First-principles data

r2SCAN gives Ag3NbSe4 (P-43m) a calculated band gap of 1.6 eV.